{"compound": "Y4N2SeS2", "space_group": "C2/m", "method": "r2SCAN, on the structure from r2SCAN", "electronic permittivity in r2SCAN": 5.97}
{"compound": "Tl3VS4", "space_group": "I-43m", "method": "r2SCAN, on the structure from r2SCAN+rVV10", "electronic permittivity in r2SCAN": 7.46}
{"compound": "Si2IBr4", "space_group": "P-1", "method": "r2SCAN, on the structure from r2SCAN+D4", "electronic permittivity in r2SCAN": 3.45}
{"compound": "HgIBr", "space_group": "P212121", "method": "r2SCAN, on the structure from r2SCAN+rVV10", "electronic permittivity in r2SCAN": 4.61}
{"compound": "sulvanite Cu3NbS4", "space_group": "P-43m", "method": "r2SCAN, on the structure from HSEsol", "electronic permittivity in r2SCAN": 6.03}